Simulation summary

At the PBEsol level, rhombohedral CdAg4As2 [R-3m] shows a calculated band gap of 0.00 eV.

At the PBEsol level, tetragonal Sr2LiPd4Sb3 [P-4m2] shows a calculated band gap of 0.00 eV.

At the HSE06 level, trigonal BaZnBiH [P3m1] (on the lattice of SrZnBiH) shows a calculated band gap of 1.41 eV.

According to HSE06, HfTaTeSSe2 [Pm] has a calculated band gap of 0.00 eV.

At the GW (G₀W₀@r²SCAN) level, monoclinic RuO4 [C2/c] (+2% biaxial strain in the (001) plane, other dimensions held) shows a calculated band gap of 5.00 eV.

At the vdW-DF-cx level, triclinic C6H12O6Re2S2 [P-1] (at 2 GPa) shows a calculated band gap of 1.99 eV.

According to HSE06, cubic MgLa3O [Pm-3m] (at 2 GPa) has a calculated band gap of 0.00 eV.

According to CAM-B3LYP, rhombohedral KNaSrCaCl6 [R3] has a calculated band gap of 9.58 eV.

At the HSE06+D3(BJ) level, monoclinic C2H3AgClN [P2_1/m] shows a calculated band gap of 4.36 eV.

At the PBEsol level, triclinic Na4Tl4As3P [P1] shows a calculated band gap of 0.00 eV.

At the HSE06 level, orthorhombic Zn2CuGaSe4 [Fmm2] shows a calculated band gap of 1.83 eV.

At the r2SCAN level, monoclinic Li2InMnSe4 [P2/m] shows a calculated band gap of 0.00 eV.